| crystal | space group | system | functional | result |
|---|---|---|---|---|
| tetragonal CuYOS | P4/nmm, #129 | on the lattice of YCuOSe | CAM-B3LYP | calculated electronic band gap 5.50 eV |
| tetragonal W2V | I4/mmm, #139 | +3% shear strain between [001] and [110] | HSE | N(E) within ~0.2 eV of EF 0.391 states/eV per atom; average Fermi velocity 7.491 10⁵ m/s; strain energy 3.153 meV per atom; shearing stress 2.260 GPa |
| trigonal PtLiRbF6 | P312, #149 | - | SevenNet-0 (machine-learned potential) | arithmetic mean of the Voigt and Reuss shear moduli 10.83 GPa; aggregate Young's modulus Y (VRH) 28.53 GPa; stiffness matrix element C11 43.69 GPa; stiffness matrix element C12 22.82 GPa; stiffness matrix element C13 16.32 GPa; stiffness matrix element C33 37.60 GPa |
| tetragonal BiSr4Rb3KAs3 | I4mm, #107 | - | Hartree-Fock+SOC | V/N 46.2 Å3/atom |
| TiCoSi | P4/nmm | at 5 GPa | SevenNet-l3i5 (machine-learned potential) | lowest optical phonon frequency at Γ (imaginary shown as negative) 138.9 cm^-1 |
| Ca2HfZrSbP3 | Pm | +0.5% biaxial strain in the (001) plane | HSE03+SOC | N(E) within ~0.2 eV of EF 0.119 states/eV per atom; strain energy 0.494 meV per atom; mean in-plane stress σ∥ (positive = tensile) 0.705 GPa |
| tetragonal Cu5YTe | P4/mmm, #123 | on the lattice of YPd5Te | HSE | N(E) within ~0.2 eV of EF 0.392 states/eV per atom |
| rhombohedral Cs5H4F | R-3m, #166 | - | GGA-PBEsol | stiffness matrix element C13 8.24 GPa; stiffness matrix element C33 20.24 GPa; stiffness matrix element C44 10.62 GPa; Hill-averaged Poisson ratio 0.230; longitudinal sound speed in the polycrystalline material 2.438 km/s; transverse acoustic velocity vT in polycrystalline form 1.444 km/s |
| tetragonal PdMoV | P4/nmm, #129 | - | optB88-vdW | N(E) within ~0.2 eV of EF 1.004 states/eV per atom |
| ZrPdP | P-62m | - | r²SCAN | ρ_calc 7.888 g/cm3; average nearest-neighbor distance ⟨dNN⟩ 2.515 angstrom; unit-cell edge length a 6.534 angstrom; c lattice constant 3.905 angstrom; average Zr-site bond length (11 nearest neighbors) 2.885 angstrom |
| Y3ZrSn2 | P-4m2 | - | PET-OMAD-S (machine-learned potential) | ΔEf -0.66 eV per atom |
| orthorhombic AuTa4 | Fmmm, #69 | -1% biaxial strain in the (010) plane | r²SCAN | lowest optical phonon frequency at Γ (imaginary shown as negative) 25.49 cm^-1 |
| cubic Cu4AuZr | F-43m, #216 | +0.8% biaxial strain in the (111) plane | EAM (force field) | V/N 13.9 Å3/atom |
| ScTi2B6 | P6/mmm | - | RPA@r2SCAN | ΔEf -0.99 eV per atom |
| trigonal Al2MoTi3 | P-3m1, #164 | - | LDA | calculated electronic band gap 0.00 eV |
| cubic GaMg3C | Pm-3m, #221 | - | SevenNet-l3i5 (machine-learned potential) | compression modulus 65 GPa |